DFT results

When Bi2CrS4Cl (#12) is calculated with r²SCAN+rVV10, the density-of-states mass of the electrons is 1.72 mₑ, the electron mass in the lightest direction is 0.44 mₑ, the electron mass in the heaviest direction is 5.67 mₑ, the electrons' distance to the next band at their edge is 0.52 eV, the density-of-states mass of the holes is 1.97 mₑ and the hole mass in the lightest direction is 0.78 mₑ.

When LuHS (#194) is calculated with r²SCAN+D4, the density-of-states mass of the electrons is 0.75 mₑ, the electrons' least distance to the next band, among the states near their edge is 0.00 eV, the electron mass in the lightest direction is 0.43 mₑ, the electron mass in the heaviest direction is 0.52 mₑ, the electrons' distance to the next band at their edge is 0.00 eV and the density-of-states mass of the holes is 0.36 mₑ.

When MgCd2TeO6 (#14) is calculated with r²SCAN, the density-of-states mass of the electrons is 0.27 mₑ, the electron mass in the lightest direction is 0.27 mₑ, the electron mass in the heaviest direction is 0.28 mₑ, the electrons' distance to the next band at their edge is 2.54 eV, the density-of-states mass of the holes is 2.77 mₑ and the hole mass in the lightest direction is 1.90 mₑ.

We ran r²SCAN on RbPb2Ta3O10 (#38) and found that its density-of-states mass of the electrons is 1.69 mₑ, its electron mass in the lightest direction is 0.41 mₑ, its electrons' distance to the next band at their edge is 0.00 eV, its density-of-states mass of the holes is 1.96 mₑ, its hole mass in the lightest direction is 0.55 mₑ and its holes' distance to the next band at their edge is 0.21 eV.

When Sr2NiIrO6 (#12) is calculated with r²SCAN+U, the density-of-states mass of the electrons is 6.20 mₑ, the electrons' least distance to the next band, among the states near their edge is 0.21 eV, the electron mass in the lightest direction is 1.50 mₑ, the electron mass in the heaviest direction is 36.64 mₑ, the electrons' distance to the next band at their edge is 0.38 eV and the density-of-states mass of the holes is 9.16 mₑ.

When Li11BiO7 (C2/c) is calculated with r²SCAN, the density-of-states mass of the electrons is 0.68 mₑ, the electron mass in the lightest direction is 0.17 mₑ, the electrons' distance to the next band at their edge is 0.31 eV, the density-of-states mass of the holes is 4.60 mₑ, the hole mass in the lightest direction is 3.38 mₑ and the holes' distance to the next band at their edge is 0.04 eV.

We ran r²SCAN on willemite-II silicon nitride and found that its density-of-states mass of the electrons is 3.89 mₑ, its electron mass in the lightest direction is 0.80 mₑ, its electron mass in the heaviest direction is 0.80 mₑ, its electrons' distance to the next band at their edge is 0.13 eV, its density-of-states mass of the holes is 16.57 mₑ and its hole mass in the lightest direction is 1.46 mₑ. As measured, Si3N4 (amorphous) has an electron mass of 0.5 m_e (film, approximate value).

When α-arsenic telluride is calculated with r²SCAN+D4, the density-of-states mass of the electrons is 0.49 mₑ, the electrons' least distance to the next band, among the states near their edge is 0.08 eV, the electron mass in the lightest direction is 0.09 mₑ, the electron mass in the heaviest direction is 0.91 mₑ, the electrons' distance to the next band at their edge is 0.09 eV and the density-of-states mass of the holes is 1.03 mₑ. As measured, As2Te3 (C2/m) has an electron mass of 0.36 m_e (300 K).

We ran r²SCAN+rVV10 on BiOAt (#166) and found that its density-of-states mass of the electrons is 1.02 mₑ, its electron mass in the lightest direction is 0.32 mₑ, its electron mass in the heaviest direction is 0.32 mₑ, its electrons' distance to the next band at their edge is 2.01 eV, its density-of-states mass of the holes is 2.33 mₑ and its hole mass in the lightest direction is 0.64 mₑ.

When zirconia (ZrO2) (#137) is calculated with r²SCAN, the density-of-states mass of the electrons is 1.00 mₑ, the electron mass in the lightest direction is 0.68 mₑ, the electron mass in the heaviest direction is 2.35 mₑ, the electrons' distance to the next band at their edge is 0.50 eV, the density-of-states mass of the holes is 8.02 mₑ and the hole mass in the lightest direction is 0.89 mₑ.

When LiBiTe2 (#141) is calculated with r²SCAN, the density-of-states mass of the electrons is 0.72 mₑ, the electron mass in the lightest direction in r2SCAN is 0.06 mₑ, the electron mass in the heaviest direction in r2SCAN is 0.87 mₑ, the electrons' distance to the next band at their edge is 0.20 eV, the density-of-states mass of the holes is 2.04 mₑ and the hole mass in the lightest direction is 0.40 mₑ.

When Y2GeI2 (#166) is calculated with r²SCAN+rVV10, the density-of-states mass of the electrons is 1.93 mₑ, the electron mass in the lightest direction is 0.26 mₑ, the electron mass in the heaviest direction is 10.7 mₑ, the electrons' distance to the next band at their edge is 2.44 eV, the density-of-states mass of the holes is 1.96 mₑ and the hole mass in the lightest direction is 0.64 mₑ.

We ran r²SCAN+rVV10 on tin(II) bromide iodide (SnIBr) (#74) and found that its density-of-states mass of the electrons is 1.83 mₑ, its electron mass in the lightest direction is 0.07 mₑ, its electron mass in the heaviest direction is 6.03 mₑ, its electrons' distance to the next band at their edge is 0.20 eV, its density-of-states mass of the holes is 0.88 mₑ and its hole mass in the lightest direction is 0.10 mₑ.

When SrBeO2 (#64) is calculated with r²SCAN, the density-of-states mass of the electrons is 0.51 mₑ, the electron mass in the lightest direction is 0.35 mₑ, the electron mass in the heaviest direction is 0.71 mₑ, the electrons' distance to the next band at their edge is 0.69 eV, the density-of-states mass of the holes is 3.02 mₑ and the hole mass in the lightest direction is 1.13 mₑ.

We ran r²SCAN+rVV10 on Bi2Sn2S5 (#164) and found that its density-of-states mass of the electrons is 0.53 mₑ, its electron mass in the lightest direction is 0.19 mₑ, its electron mass in the heaviest direction is 49.18 mₑ, its electrons' distance to the next band at their edge is 1.11 eV, its density-of-states mass of the holes is 2.19 mₑ and its hole mass in the lightest direction is 0.49 mₑ.

When Bi2GeO5 (#36) is calculated with r²SCAN, the density-of-states mass of the electrons is 0.61 mₑ, the electron mass in the lightest direction is 0.41 mₑ, the electron mass in the heaviest direction is 1.52 mₑ, the electrons' distance to the next band at their edge is 1.20 eV, the density-of-states mass of the holes is 2.79 mₑ and the hole mass in the lightest direction is 0.89 mₑ.

We ran r²SCAN on Ba2YPaO6 (#225) and found that its density-of-states mass of the electrons is 42.20 mₑ, its electrons' distance to the next band at their edge is 0.53 eV, its density-of-states mass of the holes is 12.65 mₑ, its hole mass in the lightest direction is 1.07 mₑ, its hole mass in the heaviest direction is 1.07 mₑ and its holes' distance to the next band at their edge is 0.05 eV.

We ran r²SCAN+rVV10 on rubidium germanium bromide (RbGeBr3) (#160) and found that its density-of-states mass of the electrons is 0.30 mₑ, its electron mass in the lightest direction is 0.22 mₑ, its electron mass in the heaviest direction is 0.35 mₑ, its electrons' distance to the next band at their edge is 0.11 eV, its density-of-states mass of the holes is 0.10 mₑ and its hole mass in the lightest direction is 0.10 mₑ.

We ran r²SCAN on thallium niobate (TlNbO3) (#227) and found that its density-of-states mass of the electrons is 0.33 mₑ, its electron mass in the lightest direction is 0.33 mₑ, its electron mass in the heaviest direction is 0.33 mₑ, its electrons' distance to the next band at their edge is 2.54 eV, its density-of-states mass of the holes is 4.47 mₑ and its hole mass in the lightest direction is 1.07 mₑ.

We ran r²SCAN on CaSi2H4I2 (#12) and found that its density-of-states mass of the electrons is 0.71 mₑ, its electron mass in the lightest direction is 0.15 mₑ, its electron mass in the heaviest direction is 2.79 mₑ, its electrons' distance to the next band at their edge is 0.64 eV, its density-of-states mass of the holes is 1.39 mₑ and its hole mass in the lightest direction is 0.19 mₑ.

We ran r²SCAN on NaTaS3 (#62) and found that its density-of-states mass of the electrons is 0.72 mₑ, its electron mass in the lightest direction is 0.15 mₑ, its electron mass in the heaviest direction is 0.24 mₑ, its electrons' distance to the next band at their edge is 0.04 eV, its density-of-states mass of the holes is 0.48 mₑ and its hole mass in the lightest direction is 0.42 mₑ.

When TlYSe2 (#194) is calculated with r²SCAN+rVV10, the density-of-states mass of the electrons is 0.81 mₑ, the electron mass in the lightest direction is 0.49 mₑ, the electron mass in the heaviest direction is 0.55 mₑ, the electrons' distance to the next band at their edge is 0.71 eV, the density-of-states mass of the holes is 0.33 mₑ and the hole mass in the lightest direction is 0.18 mₑ.

We ran r²SCAN+rVV10 on Pb3O2Br2 (Pnma) and found that its density-of-states mass of the electrons is 0.97 mₑ, its electron mass in the lightest direction is 0.21 mₑ, its electron mass in the heaviest direction is 3.89 mₑ, its electrons' distance to the next band at their edge is 0.33 eV, its density-of-states mass of the holes is 8.35 mₑ and its hole mass in the lightest direction is 1.87 mₑ.

We ran r²SCAN on tellurium dioxide (TeO2) (#14) and found that its density-of-states mass of the electrons is 0.86 mₑ, its electron mass in the lightest direction is 0.37 mₑ, its electron mass in the heaviest direction is 1.69 mₑ, its electrons' distance to the next band at their edge is 0.55 eV, its density-of-states mass of the holes is 1.84 mₑ and its hole mass in the lightest direction is 0.86 mₑ.